Simulation summary

A pair made of a sulfur-for-oxygen substitution and an oxygen vacancy defect (S_O–Vac_O) in ZnO (charge 0, atom: S with 4 Zn at 2.24 to 2.27 Å, part of the defect) was studied in PBEsol ΔSCF on r2SCAN geometries (remark: such values missed their lab check, which had only other elements), where its core-level S 2p binding-energy shift (relative to S on O's site at charge 0) equals 0.00 eV.
Within r2SCAN ΔSCF on HSE06+D3(BJ) geometries, an S atom (bonded to 3 Mo at 2.38 to 2.40 Å; 3.2 Å from the defect's centre; 1.5 Å into the monolayer MoS2 from the interface) at an O dangling bond (backed by one Al) (charge -1; 1.3 Å into the amorphous Al2O3 from the interface) in a stack of amorphous Al₂O₃/monolayer MoS₂ stack (remark: atoms' shifts narrowly missed their lab check; one small model of the interface) is found to have a core-level S 2p binding-energy shift (relative to the mean line inside the monolayer MoS2 without the defect) of -0.08 eV.